Task: estimate the DFT-r2SCAN result for Zn2Si2SbPAs2 (space group No. 5).
Answer: computed Eg 1.08 eV

Task: estimate the DFT-r2SCAN result for YNi2Pb (space group No. 194) (cell parameters taken from YNi2Ga).
Answer: average nearest-neighbor distance ⟨dNN⟩ 2.577 Å and average nearest-neighbor distance at the 6-coordinate Pb site 2.521 Å